At the rev-vdW-DF2 level, the band of the Si-O stretch of OH bonded to Hf and Si (one mode per cell) at the reacting site before the step O-HfCl3* + HCOOH → O-HfCl2(O2CH)* + HCl (earlier: HfCl4 binds at O-H and loses Cl as HCl) on hydroxylated α-cristobalite SiO₂(101) (single silanols, 4.9 OH/nm²) (cell area 1.6 nm²) (remark: such values missed their lab check in r2SCAN+rVV10; less sure, as it couples to atoms that were held) shows a harmonic wavenumber of 799 cm-1.
At the rev-vdW-DF2 level, the band of the rock of CH3 bonded to Ru (the higher in wavenumber of 2 such; one mode per cell) at the reacting site after the step InMe3 → InMe2* + Me* on p(2×2)-O on Ru(0001) at a quarter monolayer in hcp hollows (cell area 1.0 nm²) (remark: such values missed their lab check in r2SCAN+rVV10; the product may have lower forms) shows a harmonic wavenumber of 666 cm-1.
According to r²SCAN, the Hᵢ–C_O pair in polar orthorhombic HfO₂ (Pca2₁, no. 29) (charge +3, at a 3-fold site of O, C1 symmetry, local vibrational mode: the highest of 5, mainly a stretch of C-H) has a harmonic wavenumber of 3018 cm-1, a harmonic wavenumber (D in place of the defect's H) of 2208 cm-1 and a harmonic wavenumber (¹³C in place of ¹²C at the defect's C) of 3011 cm-1.
According to RPBE, the Fᵢ–C_Ge pair in diamond-cubic Ge (Fd-3m, no. 227) (at the measured lattice, charge -1, C2v symmetry, local vibrational mode: the highest of 3) (remark: the cell may be too small) has a harmonic wavenumber (64-site cell, one k-point) of 552 cm-1.
At the GGA-PBEsol level, the band of the O-H stretch of OH bonded to two Al (the higher in wavenumber of 2 such; 2 modes per cell) at the reacting site before the step O-H* + RuCp2 → O-Ru(C5H5)* + CpH on hydroxyl-covered (0001) face of alpha-Al₂O₃ with 15.3 bridged OH groups/nm² (cell area 1.4 nm²) (remark: such values missed their lab check in r2SCAN+rVV10) shows a harmonic wavenumber (intensity-weighted mean) of 3757 cm-1.
According to r2SCAN+rVV10, a gain peak (mostly the N-C stretch of CH3 bonded to N) in the infrared difference spectrum (after less before, reacting groups only, field normal to the surface, 20 cm-1 line width) of the step NMe2* → MeN=CH2* + H* (earlier: NMe2 is adsorbed alone) on bare Mo(110) (1.1 nm² cell) (remark: such values missed their lab check in r2SCAN+rVV10; the product may have lower forms) has a harmonic wavenumber of 1144 cm-1.
At the r2SCAN+rVV10 level, the band of the C-C stretch of CH bonded to two C and Ru (mixed with the bend of CH bonded to two C and Ru; the higher in wavenumber of 2 such; 4 modes per cell) at the reacting site after the step RuCp2 → C10H9Ru* + H* (RuCp2 dissociates at a C-H bond of a ring) on Ir(111) surface with a (2×2) overlayer of O in fcc hollows at 0.25 ML coverage (cell area 1.0 nm²) (remark: such values missed their lab check in r2SCAN+rVV10; the product may have lower forms) shows a harmonic wavenumber (intensity-weighted mean) of 1372 cm-1 and a harmonic wavenumber with D in place of H of 1345 cm-1.
At the HSE06 at r2SCAN's lattice level, the Sr_Hf–N_O pair in ordered Hf₀.₅Zr₀.₅O₂ (Pc, no. 7) (polar orthorhombic phase, Hf and Zr in alternate (001) planes, charge +2, at a 3-fold site of O, C1 symmetry, local vibrational mode: the 2nd highest of 2, an asymmetric O-N-O stretch) (remark: its lab check passed, but had no case like this) shows a harmonic wavenumber of 1097 cm-1.
At the HSE06 at r2SCAN's lattice level, the V_N–S_N pair in hexagonal GaN (charge +1, C1 symmetry, local vibrational mode: the highest of 3, in a phonon gap) (remark: its lab check passed, but had no case like this) shows a harmonic wavenumber of 396 cm-1.
According to r2SCAN+rVV10, a gain peak (mostly the Si-H stretch of SiH bonded to three Si) in the infrared difference spectrum (after less before, reacting groups only, field normal to the surface, 20 cm-1 line width) of the step BH3(g) → BH2* + H* (at neighbouring atoms of two dimers in one row (bare Si and bare Si)) on Si(001)-2×1 with adsorbed H on all spectator sites (cell area 2.4 nm²) (remark: the product may have lower forms) has a harmonic wavenumber of 2187 cm-1.
At the GGA-PBEsol level, the band of the symmetric N-H stretch of weakly hydrogen-bonded NH2 bonded to Si (6 modes per cell) at the reacting site before the step N-H* + HfBr4 → N-HfBr3* + HBr on NH₂/NH-terminated β-Si₃N₄(0001) (6.0 NH₂ nm⁻², 6.0 NH nm⁻²) (cell area 1.5 nm²) (remark: such values missed their lab check in r2SCAN+rVV10) shows a harmonic wavenumber (intensity-weighted mean) of 3368 cm-1.
At the PBEsol at r2SCAN's lattice level, the Hᵢ–B_Si pair in 3C-SiC (3C polytype, charge 0, C3v symmetry, local vibrational mode: the highest of 2, mainly a stretch of C-H) shows a harmonic wavenumber of 3015 cm-1.